Compound; Functional; Result
O2 on the bare Al(111) surface; PET-MAD (a learned potential); "O2 dissociation barrier 0.00 eV; energy of dissociative adsorption of O2 -10.9 eV"
a Σ3 twist (110) grain boundary in Mo with O in hole 1; LDA (Quantum ESPRESSO, on a learned potential's structure, mesh ang: 40); "segregation energy normalized by the number of defects -1.41 eV; grain boundary formation energy -0.456 J/m²"